We ran HSE06 on Ba4Nb3O12 (space group P63mc) and found that its calculated E_gap is 0.00 eV. We ran HSE06 on nitrous oxide (space group Pnma, no. 62) and found that its calculated E_gap is 7.52 eV. When indium germanate (space group Fd3̄m, no. 227) is calculated with HSE06, the calculated E_gap is 3.15 eV. When In2Ge2O7 (C2/m) is measured, the band gap is 4.43 eV. We ran TASK on SrZrN₂ (strontium zirconium nitride) (space group R3̄m, no. 166) and found that its calculated E_gap is 1.14 eV. When Nb2Sb24O41 (space group P222) is calculated with HSE06, the calculated E_gap is 2.90 eV. When CaZn₄Te₅ (calcium zinc telluride) (space group I4̄m2, no. 119) is calculated with HSE06, the calculated E_gap is 2.13 eV. We ran HSE06 on Eu₂AsCl (space group R3̄m, no. 166) and found that its calculated E_gap is 0.66 eV. We ran HSE06 on indium vanadate (space group Cmcm, no. 63) and found that its calculated E_gap is 4.71 eV. When Mn₃Fe₃Si₂B (space group P6̄2m, no. 189) is calculated with r²SCAN, the calculated E_gap is 0.00 eV. We ran r²SCAN on kesterite Ag₂ZnSnTe₄ and found that its calculated E_gap is 0.42 eV. When Ca2VO3 (space group P-3m1) is calculated with HSE06, the calculated E_gap is 3.06 eV. When La₂NiOsO₆ (lanthanum nickel osmium oxide) (space group R3̄, no. 148) is calculated with r²SCAN, the calculated E_gap is 0.55 eV. When BiInTeO₆ (space group P312, no. 149) is calculated with G0W0 with spin-orbit coupling, the calculated E_gap is 3.29 eV. When Li₃CuS₂ (lithium copper sulfide) (space group Ibam, no. 72) is calculated with HSE06, the calculated E_gap is 3.11 eV. We ran HSE06 on Zn3Al2O6 (space group R3m) and found that its calculated E_gap is 3.50 eV. When GaSiO₃ (space group C2/c, no. 15) is calculated with HSE06, the calculated E_gap is 5.44 eV.